Calculated properties

The etch step (*O)SiF3 + H2O(g) → *OH + SiF3(OH)(g) (H2O breaking the last Si-O back bond; once the site has reacted with 3 HF) on adsorbate-free α-quartz SiO2(0001) terminated by siloxane bridges (cell area 1.44 nm²) was studied in transition-state theory on HSE06-D3(BJ)//r²SCAN+rVV10 with a CCSD(T) cluster correction (remark: r2SCAN+rVV10 missed its lab check on barriers), where its log10 of the forward rate per vacant site (s⁻¹) from the gas at a reactant partial pressure of 1 Torr and 25 °C equals -13.8, its log10 of the forward rate per vacant site (s⁻¹) from the gas at a reactant partial pressure of 1 Torr and 250 °C equals -7.1, its log10 of the forward rate per vacant site (s⁻¹) from the gas at a reactant partial pressure of 1 Torr and 600 °C equals -3.3, its base-10 logarithm of the first-order rate constant in s⁻¹ for reaction of the adsorbed reactant at 25 °C equals -11.6, its base-10 logarithm of the first-order rate constant in s⁻¹ for reaction of the adsorbed reactant at 250 °C equals -1.5 and its base-10 logarithm of the first-order rate constant in s⁻¹ for reaction of the adsorbed reactant at 600 °C equals 3.9.